According to PET-OMAD-S (machine-learned potential), orthorhombic nickel monosilicide (space group Pnma) (-1% uniaxial deformation along [001]) has an energy relative to the unstrained structure of 0.333 meV/atom and a stress along the uniaxial loading direction (positive for tension) of -0.927 GPa.